DFT results

Task: estimate the DFT-r2SCAN result for Ni3CaO6 [Cmmm].
Answer: volume per atom 9.7 Å³/atom

Task: estimate the r²SCAN+rVV10 result for MoSe2 [P-6m2].
Answer: volume per atom 22.6 Å³/atom

Task: estimate the DFT-r2SCAN result for Be5O2N2 [P63/mmc].
Answer: volume per atom 6.9 Å³/atom

Q: What does DFT-PBEsol give for Sn4Rh2Mg [R-3m]?
A: The volume per atom is 21.6 Å³/atom.

Q: What does DFT-r2SCAN give for ZnHf2S4 [Fd-3m]?
A: The volume per atom is 20.1 Å³/atom.

Q: What does r²SCAN+rVV10 give for Au2Cs [Pmma]?
A: The volume per atom is 33.7 Å³/atom.

Q: What does r²SCAN+D4 give for B2SeS [P-3m1]?
A: The volume per atom is 15.2 Å³/atom.

Task: estimate the DFT-r2SCAN result for CsV4S8 [C2].
Answer: volume per atom 25.8 Å³/atom

Q: What does DFT-r2SCAN give for RuMgGdB6 [P2/m]?
A: The volume per atom is 10.2 Å³/atom.

Task: estimate the DFT-r2SCAN result for MgSnTeO6 [P42nm].
Answer: volume per atom 11.3 Å³/atom

Q: What does DFT-r2SCAN give for ScBe2 [P6/mmm]?
A: The volume per atom is 13.8 Å³/atom.

Task: estimate the r²SCAN+rVV10 result for CsKSn2S3 [R32].
Answer: volume per atom 35.7 Å³/atom

Task: estimate the r²SCAN+rVV10 result for MoAsTe2 [P-3m1].
Answer: volume per atom 25.6 Å³/atom

Task: estimate the r²SCAN+rVV10 result for CaBaPCl [R3m].
Answer: volume per atom 29.8 Å³/atom

Task: estimate the DFT-PBEsol result for Ru4TaHfSc2 [P4/mmm].
Answer: volume per atom 15.9 Å³/atom

Task: estimate the DFT-r2SCAN result for AgLaO2 [P63/mmc].
Answer: volume per atom 19.4 Å³/atom